| Formula | System | Theory | Remark | Result |
|---|---|---|---|---|
| hydroxylated monoclinic HfO2(-111), with 2.3 terminal OH and 2.3 bridging OH per nm² | band of the skeletal bend at Hf bonded to F and six O (mixed with the skeletal bend at W bonded to five F and two O; Hf-O stretch of OH bonded to two Hf; the 3rd highest in wavenumber of 4 such; 2 modes per cell) at the reacting site after the step O-H* + WF6 → O-WF5* + HF, 1.3 nm² cell | r²SCAN+rVV10 | such values missed their lab check in r2SCAN+rVV10; the product may have lower forms; less sure, as it couples to atoms that were held | ω$_{harm}$ (intensity-weighted mean) 496 cm⁻¹; vibrational wavenumber in the harmonic approximation with hydrogen exchanged for deuterium 484 cm⁻¹ |
| amorphous SiO2 with 4.1 OH per nm² | band of the umbrella of CH3 bonded to N (2 modes per cell) at the reacting site after the step O-H* + O-Hf(NEtMe)3* → (O)2Hf(NEtMe)2* + HNEtMe (earlier: Hf(NEtMe)4 binds at O-H and loses NEtMe as HNEtMe), 1.5 nm² cell | rev-vdW-DF2 | such values missed their lab check in r2SCAN+rVV10; one small patch, and a learned potential made the glass; the product may have lower forms | ω$_{harm}$ (intensity-weighted mean) 1403 cm⁻¹ |
| otherwise H-covered Si(110) | band of the umbrella of GeH3 bonded to Si (one mode per cell) at the reacting site after the step GeH4(g) → GeH3* + H* (at two bonded surface atoms (bare Si and bare Si)), 1.3 nm² cell | PBEsol | the product may have lower forms | harmonic vibrational frequency 739 cm⁻¹ |
| (0001) surface of β-Si$_3$N$_4$ bearing 6.0 NH$_2$ and 6.0 NH per square nanometer | band of the bend of NH bonded to two Si (the highest in wavenumber of 4 such; one mode per cell) at the reacting site after the step N-H* + Si(nPr)Cl3 → N-Si(nPr)Cl2* + HCl, cell covering 1.5 square nanometres | PBEsol | such values missed their lab check in r2SCAN+rVV10; the product may have lower forms | harmonic vibrational frequency 1257 cm⁻¹ |